Within r²SCAN ΔSCF, Li_Zr in monoclinic ZrO2 (space group P21/c, no. 14) (charge -1, atom: Li with 5 O at 1.96 to 2.32 Å, part of the defect) (remark: such values missed their lab check, which had only other elements) is found to have a ΔEB(Li 1s) relative to Li_Zr (q = -3) of 0.37 eV, an initial-state contribution to the Li 1s core-level shift relative to substitutional Li on the Zr site in charge state -3 of 0.39 eV and a final-state relaxation contribution to the Li 1s BE shift (reference: Li on the Zr sublattice at charge -3) of -0.02 eV.